We ran dielectric-dependent range-separated hybrid r2SCAN on OH on S's site in free-standing monolayer MoSSe (Janus 2H) (remark: such values missed their lab check) and found that its transition level above valence band (+1/0) is 1.70 eV, its transition level below conduction band (+1/0) is 0.90 eV and its transition level relative to the vacuum level (+1/0) is -4.64 eV.
When H-adatom-decorated Y_W in isolated 1L 2H-WS2 is calculated with r2SCAN+rVV10 (remark: the same atoms are lower as another defect; such values missed their lab check), the transition level above valence band (-1/-2) is 1.93 eV, the transition level below conduction band (-1/-2) is 0.04 eV and the transition level relative to the vacuum level (-1/-2) is -4.02 eV.